Zn$_3$Te$_2$Se (space group Imm2), temperature: 900, bands: hse06, carriers: holes, doping: 19
functional: strained cells' stresses (r2SCAN+rVV10)
input longitudinal modulus for the AMSET calculation: 92 GPa

Ge$_4$Te$_3$S (space group R3m)
functional: r2SCAN
ρ$_{calc}$: 5.56 g/cm3
decomposition energy (negative if stable): 91 meV per atom
cohesive energy of the solid: 3.19 eV per atom

L21 ScCu$_2$In
functional: linear response in r2SCAN
electron-phonon coupling constant λ: 0.29

ScMnGe (space group P-62m)
functional: Meep, on r2SCAN
248 nm extinction ratio as a wire-grid polarizer: 31.5 dB
wire grid polarizer transmission (248 nm): 44 %

CaHf3N4 (space group R-3m)
functional: r2SCAN
ρ$_{calc}$: 10.74 g/cm3
decomposition energy (negative if stable): 11 meV per atom
cohesive energy of the solid: 6.95 eV per atom
DOS at the Fermi level: 0.19 per eV per atom

pseudocubic Si$_3$P$_4$ (space group P-43m)
functional: HSE06
κ$_{ph}$ at 300 K along the most thermally conductive direction, from the BTE at the HSE06 level: 38.56 W/m·K

Ba4Ta2O9 (space group P-6)
functional: r2SCANh, of the electrons alone, at long wavelengths
refractive index (RI): 1.888
birefringence: 0.093

HfCuSiAs (space group P4/nmm)
functional: PBEsol
ρ$_{calc}$: 9.26 g/cm3
decomposition energy (negative if stable): 2 meV per atom
DOS at the Fermi level: 0.16 per eV per atom

YMgIn (space group P-62m)
functional: r2SCAN
ρ$_{calc}$: 4.98 g/cm3
decomposition energy (negative if stable): -86 meV per atom
cohesive energy of the solid: 3.27 eV per atom
DOS at the Fermi level: 0.13 per eV per atom

UO2F2 (space group R-3m), carriers: electrons, level: amset-hse06, length: 12, thickness: 3, oxide: 0.7, gates: 2, supply: 0.6, off: -8, mobility: 1.22
functional: HSE06
channel electron scattering rate Γ$_{POP}$ due to polar optical phonons: 99.8 per ps

AgAlCl$_4$ (space group I-4)
functional: r2SCAN+rVV10
volume per atom: 27 Å³ per atom

Ca$_4$YO(BO$_3$)$_3$ (space group Cm)
functional: r2SCAN+rVV10
heat of formation: -3.3 eV per atom

Sn$_6$SiO$_8$ (space group P6$_3$mc)
functional: HSE06
calculated minimum direct energy gap: 2.54 eV

Mo$_2$C (space group Pbcn)
functional: r2SCAN
line resistivity at 8 nm linewidth and 300 K (square cross-section, r2SCAN with any spin-orbit coupling correction): 40.8 μΩ·cm
r2SCAN Drude scattering time τ of electrons at 300 K, including any SOC correction: 6.5 fs
phonon-limited electrical resistivity at 77 K from the Ziman formula: 4.27 μΩ·cm
unscreened free-carrier plasma energy (r2SCAN meta-GGA, any SOC correction included): 4.67 eV
temperature coefficient of the phonon-limited resistivity at 300 K (r2SCAN, with any spin-orbit correction): 0.396 % per K
resistivity along the most resistive direction divided by that along the least resistive (r²SCAN, any spin-orbit correction included): 1.43

spinel CdFe2O4 (space group Fd-3m)
functional: r2SCAN+U
remark: without scattering by spins
lattice thermal conductivity along the a axis at 300 K from the Boltzmann transport equation with r2SCAN+U: 10.10 W/m·K
b-axis κ$_L$ at 300 K from the phonon BTE with r2SCAN+U: 10.10 W/m·K
r²SCAN+U Boltzmann transport lattice thermal conductivity κ$_{lat}$ along [001] at 300 K: 10.10 W/m·K
lattice thermal conductivity along the most conductive direction at 300 K (BTE, r2SCAN+U): 10.10 W/m·K
average κ$_L$ at 300 K without isotope scattering (r2SCAN+U, phonon BTE): 10.25 W/m·K

La$_2$NiOsO$_6$ (space group P2$_1$/c), (10-1) surface
functional: r2SCAN
surface formation energy: 1.3 J/m2

Ba$_4$Mo$_3$O$_{10}$ (space group I4/mmm)
functional: r2SCAN+U
heat of formation: -2.7 eV per atom

MgAg$_5$ (space group P-62m)
functional: r2SCAN
volume per atom: 17 Å³ per atom

stannite Ag$_2$ZnSnS$_4$, (110) surface
functional: r2SCAN
surface formation energy: 0.5 J/m2

Ru2TcGa (space group #225)
functional: r2SCAN
TDDFT reflectance at 58.4 nm: 20.1 %
TDDFT reflectance at 30.4 nm: 1.06 %
TDDFT absorption depth at 58.4 nm: 6.1 nm
TDDFT absorption depth at 30.4 nm: 13.0 nm

Cu2HgSnTe4 (space group I-42m), wavelength: 250, thickness: 10
functional: PBEsol
remark: only rough, in a semimetal
principal plasma energy ratio ħω_p,mid/ħω_p,max: 1

PbCu$_2$O$_2$ (space group C2/c)
functional: perturbation theory (r2SCAN+U)
AMSET input high-frequency relative permittivity: 7.0

spinel HgCr$_2$O$_4$
functional: r2SCAN
heat of formation: -1.8 eV per atom

SrReN3 (space group C2/c)
functional: r2SCAN+rVV10
magnetic moment: 0.0 μ_B/atom